DFT results

According to r²SCAN, NiRh$_{3}$Ge$_{4}$ (Pm) has an unscreened free-electron (Drude) plasma energy of 3.39 eV, a minimum Drude plasma frequency over polarization directions of 1.69 eV, a lowest plasmon energy of 19.79 eV, a percentage of solar radiation absorbed by an opaque slab of 49 %, a luminous transmittance of a 10 nm thick film of 22 % and a width of the hyperbolic region of 0.03 eV.
According to r²SCAN, Sc4NiPt2 (R-3m) has an unscreened free-electron (Drude) plasma energy of 3.46 eV, a minimum Drude plasma frequency over polarization directions of 3.20 eV, a lowest plasmon energy of 12.16 eV, a plasmonic quality factor −ε$_{1}$/ε$_{2}$ at 633 nm of 0.42, a percentage of solar radiation absorbed by an opaque slab of 47 % and a luminous transmittance of a 10 nm thick film of 46 %.
According to r²SCAN, Ir$_{2}$ZnIn (P4/mmm) has an unscreened free-electron (Drude) plasma energy of 6.18 eV, a minimum Drude plasma frequency over polarization directions of 5.79 eV, a lowest plasmon energy of 18.66 eV, a percentage of solar radiation absorbed by an opaque slab of 42 %, a luminous transmittance of a 10 nm thick film of 27 % and a width of the hyperbolic region of 0.00 eV.
According to r²SCAN, CaPdSn6 (Amm2) has an unscreened free-electron (Drude) plasma energy of 5.13 eV, a minimum Drude plasma frequency over polarization directions of 4.14 eV, a lowest plasmon energy of 13.26 eV, a plasmonic quality factor −ε$_{1}$/ε$_{2}$ at 633 nm of 0.72, a percentage of solar radiation absorbed by an opaque slab of 25 % and a luminous transmittance of a 10 nm thick film of 16 %.
At the r²SCAN level, MgCuGa (P$\bar{6}$2m) shows an unscreened free-electron (Drude) plasma energy of 6.21 eV, a minimum Drude plasma frequency over polarization directions of 5.77 eV, a lowest plasmon energy of 13.65 eV, a plasmonic quality factor −ε$_{1}$/ε$_{2}$ at 633 nm of 0.41, a percentage of solar radiation absorbed by an opaque slab of 26 % and a luminous transmittance of a 10 nm thick film of 17 %.
At the r²SCAN level, Y$_{2}$PtCuAl$_{4}$ (Amm2) shows an unscreened free-electron (Drude) plasma energy of 3.41 eV, a minimum Drude plasma frequency over polarization directions of 2.35 eV, a lowest plasmon energy of 15.15 eV, a plasmonic quality factor −ε$_{1}$/ε$_{2}$ at 633 nm of 0.00, a percentage of solar radiation absorbed by an opaque slab of 45 % and a luminous transmittance of a 10 nm thick film of 21 %.
According to r²SCAN, Sc4AuC3 (P63/mmc) has an unscreened free-electron (Drude) plasma energy of 2.64 eV, a minimum Drude plasma frequency over polarization directions of 1.30 eV, a lowest plasmon energy of 12.10 eV, a plasmonic quality factor −ε$_{1}$/ε$_{2}$ at 633 nm of 0.07, a percentage of solar radiation absorbed by an opaque slab of 45 % and a luminous transmittance of a 10 nm thick film of 23 %.
According to r²SCAN+rVV10, Sr$_{2}$La$_{4}$Sb$_{3}$N$_{2}$ (I4/mmm) has an unscreened free-electron (Drude) plasma energy of 1.79 eV, a minimum Drude plasma frequency over polarization directions of 0.28 eV, a lowest plasmon energy of 0.74 eV, an energy width of the transparent range above the plasmon of 0.49 eV, a percentage of solar radiation absorbed by an opaque slab of 68 % and a luminous transmittance of a 10 nm thick film of 51 %.
At the r²SCAN level, MgPt$_{9}$Ga$_{2}$ (P4/mmm) shows an unscreened free-electron (Drude) plasma energy of 4.58 eV, a minimum Drude plasma frequency over polarization directions of 4.09 eV, a lowest plasmon energy of 20.94 eV, a percentage of solar radiation absorbed by an opaque slab of 39 %, a luminous transmittance of a 10 nm thick film of 11 % and a width of the hyperbolic region of 0.00 eV.
At the r²SCAN level, BaZn2AlSi (I4mm) shows an unscreened free-electron (Drude) plasma energy of 4.31 eV, a minimum Drude plasma frequency over polarization directions of 3.36 eV, a lowest plasmon energy of 12.06 eV, a percentage of solar radiation absorbed by an opaque slab of 46 %, a luminous transmittance of a 10 nm thick film of 22 % and a width of the hyperbolic region of 0.00 eV.
According to r²SCAN+rVV10, AuSn$_{4}$As$_{3}$ (R3m) has an unscreened free-electron (Drude) plasma energy of 2.65 eV, a minimum Drude plasma frequency over polarization directions of 1.19 eV, a lowest plasmon energy of 13.15 eV, an onset of interband transitions of 0.30 eV, a percentage of solar radiation absorbed by an opaque slab of 58 % and a luminous transmittance of a 10 nm thick film of 34 %.
According to r²SCAN, Mg3PtGa3Si2 (P-62m) has an unscreened free-electron (Drude) plasma energy of 4.55 eV, a minimum Drude plasma frequency over polarization directions of 4.10 eV, a lowest plasmon energy of 15.68 eV, a percentage of solar radiation absorbed by an opaque slab of 42 %, a luminous transmittance of a 10 nm thick film of 13 % and a width of the hyperbolic region of 0.00 eV.
According to r²SCAN, LiCo$_{2}$Ge (Fm$\bar{3}$m) has an unscreened free-electron (Drude) plasma energy of 4.56 eV, a lowest plasmon energy of 19.19 eV, a plasmonic quality factor −ε$_{1}$/ε$_{2}$ at 633 nm of 0.24, a percentage of solar radiation absorbed by an opaque slab of 42 %, a luminous transmittance of a 10 nm thick film of 30 % and a ⟨ε$_{2}$^inter⟩ (800–2500 nm) of 30.
According to r²SCAN, ScPd$_{3}$Au$_{3}$ (R$\bar{3}$) has an unscreened free-electron (Drude) plasma energy of 3.71 eV, a plasmonic quality factor −ε$_{1}$/ε$_{2}$ at 633 nm of 0.07, a percentage of solar radiation absorbed by an opaque slab of 40 %, a luminous transmittance of a 10 nm thick film of 22 %, a width of the hyperbolic region of 0.00 eV and a ⟨ε$_{2}$^inter⟩ (800–2500 nm) of 37.
At the r²SCAN level, Mg$_{5}$AuGa$_{2}$ (Pbam) shows an unscreened free-electron (Drude) plasma energy of 5.84 eV, a minimum Drude plasma frequency over polarization directions of 5.39 eV, a lowest plasmon energy of 11.97 eV, a plasmonic quality factor −ε$_{1}$/ε$_{2}$ at 633 nm of 1.1, a percentage of solar radiation absorbed by an opaque slab of 19 % and a luminous transmittance of a 10 nm thick film of 16 %.
At the r²SCAN level, Y$_{4}$Rh$_{2}$Cu (R$\bar{3}$m) shows an unscreened free-electron (Drude) plasma energy of 4.16 eV, a minimum Drude plasma frequency over polarization directions of 3.91 eV, a lowest plasmon energy of 11.32 eV, a plasmonic quality factor −ε$_{1}$/ε$_{2}$ at 633 nm of 0.38, a percentage of solar radiation absorbed by an opaque slab of 45 % and a luminous transmittance of a 10 nm thick film of 39 %.
According to r²SCAN, Ca$_{4}$In$_{3}$ (R$\bar{3}$m) has an unscreened free-electron (Drude) plasma energy of 2.67 eV, a minimum Drude plasma frequency over polarization directions of 2.32 eV, a lowest plasmon energy of 10.21 eV, a plasmonic quality factor −ε$_{1}$/ε$_{2}$ at 633 nm of 0.51, a percentage of solar radiation absorbed by an opaque slab of 39 % and a luminous transmittance of a 10 nm thick film of 33 %.
According to r²SCAN, Au5Sb (P-62m) has an unscreened free-electron (Drude) plasma energy of 5.93 eV, a minimum Drude plasma frequency over polarization directions of 5.48 eV, a plasmonic quality factor −ε$_{1}$/ε$_{2}$ at 633 nm of 0.81, a percentage of solar radiation absorbed by an opaque slab of 30 %, a luminous transmittance of a 10 nm thick film of 22 % and a width of the hyperbolic region of 0.00 eV.
According to r²SCAN, W2MnB2 (Immm) has an unscreened free-electron (Drude) plasma energy of 5.03 eV, a minimum Drude plasma frequency over polarization directions of 4.77 eV, a percentage of solar radiation absorbed by an opaque slab of 41 %, a luminous transmittance of a 10 nm thick film of 20 %, a width of the hyperbolic region of 0.00 eV and a ⟨ε$_{2}$^inter⟩ (800–2500 nm) of 35.
According to r²SCAN, V3Ru (Cmcm) has an unscreened free-electron (Drude) plasma energy of 5.00 eV, a minimum Drude plasma frequency over polarization directions of 4.53 eV, a lowest plasmon energy of 10.70 eV, a plasmonic quality factor −ε$_{1}$/ε$_{2}$ at 633 nm of 0.06, a percentage of solar radiation absorbed by an opaque slab of 34 % and a luminous transmittance of a 10 nm thick film of 13 %.
At the r²SCAN level, Tb$_{4}$PdGa$_{12}$ (Im$\bar{3}$m) shows an unscreened free-electron (Drude) plasma energy of 3.67 eV, a lowest plasmon energy of 14.38 eV, a plasmonic quality factor −ε$_{1}$/ε$_{2}$ at 633 nm of 0.13, a percentage of solar radiation absorbed by an opaque slab of 33 %, a luminous transmittance of a 10 nm thick film of 15 % and a ⟨ε$_{2}$^inter⟩ (800–2500 nm) of 59.
According to r²SCAN, NdIrSi$_{3}$ (I4mm) has an unscreened free-electron (Drude) plasma energy of 4.11 eV, a minimum Drude plasma frequency over polarization directions of 3.93 eV, a lowest plasmon energy of 17.39 eV, a percentage of solar radiation absorbed by an opaque slab of 44 %, a luminous transmittance of a 10 nm thick film of 21 % and a width of the hyperbolic region of 0.00 eV.
At the r²SCAN level, BaPdCu$_{2}$ (R3m) shows an unscreened free-electron (Drude) plasma energy of 4.93 eV, a minimum Drude plasma frequency over polarization directions of 3.08 eV, a lowest plasmon energy of 6.56 eV, a plasmonic quality factor −ε$_{1}$/ε$_{2}$ at 633 nm of 0.26, a percentage of solar radiation absorbed by an opaque slab of 44 % and a luminous transmittance of a 10 nm thick film of 41 %.
According to r²SCAN, MgZn2-type KPb$_{2}$ has an unscreened free-electron (Drude) plasma energy of 4.31 eV, a minimum Drude plasma frequency over polarization directions of 4.03 eV, a lowest plasmon energy of 10.42 eV, a plasmonic quality factor −ε$_{1}$/ε$_{2}$ at 633 nm of 0.82, a percentage of solar radiation absorbed by an opaque slab of 32 % and a luminous transmittance of a 10 nm thick film of 34 %.